Computed values

1. Hf₃Ni (space group Pm3̄n): r2SCAN permittivity at 633 nm (ε1) -8.9, permittivity at 633 nm (ε2) 32
2. Sc₂Pt₄InSi (space group Amm2): r2SCAN permittivity at 633 nm (ε1) 5.1, permittivity at 633 nm (ε2) 18